Computed values

formula & case & theory & remark & minor principal strain imposed on the electrode to fit the film (positive in tension) [%] & maximum principal strain of the electrode matched to the film (tensile positive) [%] \\
\hline
a shorted capacitor of wurtzite Zn0.67Mg0.33O (0001) between Nb-ended NbN(111) electrodes & 8 cation planes thick, ordered alloy with zigzag chains of the rarer cation, rock-salt NbN strained to fit the film, single domain & r2SCAN+rVV10 & not checked against measurements & 4.0 & 4.0 \\
(001)-oriented SrVO$_{3}$/P4mm-BaTiO$_{3}$/SrVO$_{3}$ heterostructure with SrO-terminated electrodes under short-circuit boundary conditions & 17 cation-containing layers, TiO$_{2}$ facing the electrodes, cubic SrVO$_{3}$ perovskite strained into registry with the film, atomically abrupt, monodomain & r2SCAN+rVV10 & not checked against measurements & 3.8 & 3.8 \\
(001)-oriented SrRuO$_{3}$/P4mm-PbTiO$_{3}$/SrRuO$_{3}$ heterostructure with RuO$_{2}$-terminated electrodes under short-circuit boundary conditions & 13 cation-containing layers, PbO facing the electrodes, cubic SrRuO$_{3}$ perovskite strained into registry with the film, atomically abrupt, monodomain & r2SCAN+rVV10 & not checked against measurements & -1.0 & -1.0 \\
Hf$_{0.5}$Zr$_{0.5}$O$_{2}$(001) thin-film capacitor (monoclinic P21/c phase, W(110) electrodes, short-circuited) & 8 cation planes thick, ordered alloy, clamped to the polar phase's lattice, twofold axis a along the polar phase's long axis, bcc W strained to fit the film, abrupt single-domain model & r2SCAN+rVV10 & not checked against measurements & 0.3 & 2.1 \\
a shorted capacitor of wurtzite AlN (0001) between N-ended HfN(111) electrodes & 8 cation planes thick, rock-salt HfN strained to fit the film, abrupt single-domain model & r2SCAN+rVV10 & not checked against measurements & -2.8 & -2.8 \\
tetragonal PbTiO$_{3}$(001) thin film (space group P4mm) with vanadium (001) top and bottom electrodes shorted together & monodomain ferroelectric of 17 cation planes with TiO$_{2}$ terminations, bcc vanadium epitaxially strained to it, atomically sharp interfaces & r2SCAN+rVV10 & not checked against measurements & -7.9 & -7.9 \\
tetragonal PbTiO$_{3}$(001) thin film (space group P4mm) with platinum (001) top and bottom electrodes shorted together & 13 cation planes thick, ending in TiO2, fcc Pt strained to fit the film, abrupt single-domain model & r2SCAN+rVV10 & not checked against measurements & -1.4 & -1.4 \\
short-circuited capacitor of tetragonal P4mm KNbO$_{3}$(001) with Ru-terminated RuAl(001) electrodes & monodomain ferroelectric of 17 cation planes with KO terminations, CsCl-type RuAl epitaxially strained to it, atomically sharp interfaces & r2SCAN+rVV10 & not checked against measurements & -5.8 & -5.8 \\
(001)-oriented SrNbO$_{3}$/P4mm-KNbO$_{3}$/SrNbO$_{3}$ heterostructure with NbO$_{2}$-terminated electrodes under short-circuit boundary conditions & 17 cation-containing layers, KO facing the electrodes, cubic SrNbO$_{3}$ perovskite strained into registry with the film, atomically abrupt, monodomain & r2SCAN+rVV10 & not checked against measurements & -1.4 & -1.4 \\
(0001)-oriented wurtzite Al$_{0.67}$Sc$_{0.33}$N between shorted (111)-oriented platinum electrodes & 10 cation layers, ordered zigzag chains of the minority cation, mismatch taken up by straining the fcc Pt, abrupt interfaces, no domain walls & r2SCAN+rVV10 & not checked against measurements & 1.3 & 1.8 \\
a shorted capacitor of polar (Pca21) ZrO2 (001) between Zr-ended ZrN(111) electrodes & 8 cation planes thick, rock-salt ZrN strained to fit the film, abrupt single-domain model, polarization counted from cubic fluorite & r2SCAN+rVV10 & not checked against measurements & -6.2 & -6.0 \\
Pca2_1 Hf$_{0.5}$Zr$_{0.5}$O$_{2}$(001) ferroelectric capacitor with Si-terminated MoSi$_{2}$(001) electrodes under short-circuit boundary conditions & 8 cation planes thick, ordered alloy, tetragonal MoSi2 strained to fit the film, abrupt single-domain model, polarization counted from cubic fluorite & r2SCAN+rVV10 & not checked against measurements & -0.4 & 3.7 \\
shorted thin-film capacitor of wurtzite-structured AlN(0001) with N-terminated VN(111) as top and bottom electrodes & film: 8 cation layers, single domain, electrodes: cubic (B1) VN strained to film, interfaces: abrupt & r2SCAN+rVV10 & not checked against measurements & -5.6 & -5.6 \\
shorted MIM structure with titanium-terminated TiN(111) plates and a (100)-oriented P42/nmc ZrO$_{2}$ dielectric & 8 cation planes thick, clamped to the polar phase's lattice, pseudocubic indices, fourfold axis in the plane along the polar phase's long axis, rock-salt TiN strained to fit the film, abrupt single-domain model & r2SCAN+rVV10 & not checked against measurements & 1.7 & 1.9 \\
wurtzite-phase AlN (0001) layer between two grounded B-terminated TiB$_{2}$ (0001) contacts & 8-cation-plane slab, TiB$_{2}$ in the AlB$_{2}$ structure epitaxially strained to the slab, atomically abrupt contacts, no domain walls & r2SCAN+rVV10 & not checked against measurements & 2.6 & 2.6 \\
MFM capacitor at 0 V (ferroelectric: Pca21 Hf$_{0.5}$Zr$_{0.5}$O$_{2}$ (111), both electrodes: Au (111)) & single-domain ordered-alloy film of 6 cation layers, abrupt interfaces, fcc-Au coherently strained to the film, cubic fluorite as the polarization reference & r2SCAN+rVV10 & not checked against measurements & -7.2 & -4.8 \\